| compound | space group | system | functional | lowest q = 0 optical phonon frequency ν_opt (minus sign if imaginary) [cm⁻¹] |
|---|---|---|---|---|
| Fe1 In1 Rh2 | P4/mmm, No. 123 | -4.5% uniaxial strain along [100], other dimensions held | GGA-PBEsol | 145.0 |